Simulation summary

Sc3Ru3Ge2B (P-62m) / r2SCAN meta-GGA / principal EFG component V_zz at the B site 0.00 ×10²¹ V/m²